DFT results

formula  system  theory  remark  Bader charge of the reacting Rh atom at the transition state [e]  Bader charge of the reacting W atom at the transition state [e]  Bader charge of the reacting F atom at the transition state [e]
bare Rh(111) facet  reaction WF5* → WF4* + F* (further dissociation; following WF6 → WF5* + F*; the grafted W is bonded to three Rh of the surface), 0.99 nm² cell  r²SCAN+rVV10  r2SCAN+rVV10's magnetism here may be an artefact  -0.28  2.69  -0.66